LAK on r²SCAN geometries run on a-InGaZnO₄ (low density, 5.53 g/cc), In atom (with a share of the trapped electrons; neighbours O at 2.14, 2.21, 2.30 and 2.42 Å; nearest metal Zn at 2.61 Å; 4.13 Å from the defect) at an O vacancy holding one H (charge -1; as H on metal; the missing O was bonded to 1 Ga and 2 Zn; nearest metals Ga at 1.6 Å, Zn at 2.4 Å, Zn at 2.8 Å, Zn at 3.3 Å and Ga at 3.3 Å) (remark: such values missed their lab check, which had only other elements; a learned potential made the glass; metals trap two of the electrons, and in HSE06 such forms are almost never as stable as charge +1) finished: indium-115 quadrupolar coupling C_Q = -255 MHz, η (EFG) = 0.06